Computed values

crystal, system, theory, remark, result
nitrogen incorporated in place of oxygen in an amorphous In-Ga-O network (In-to-Ga ratio of 3 to 1), "at an O site originally bonded to Ga at 1.95 Å, In at 2.14 Å, In at 2.26 Å, In at 2.45 Å", DD-PBE0, "a learned potential made the glass; not checked against measurements, and a related check on crystals missed; one site in one model", charge-state transition level (+/−) under the CBM 0.97 eV; charge-state transition level (+/−) referenced to the VBM 2.05 eV
O₂ molecule at an interstitial site in amorphous InGaZnO with an In:Ga:Zn ratio of 1:1:2, "at a site beside a void where it rests at charge 0 as a triplet O2 molecule, with O bonded to no metal, and O bonded to no metal, Fermi level at the conduction band minimum, against O2 gas", DD-PBE0, "a learned potential made the glass; not checked against measurements, and a related check on crystals missed; without dispersion; one site in one model", energy of formation for charge state 0 0.92 eV; energy of formation for charge state -1 -0.14 eV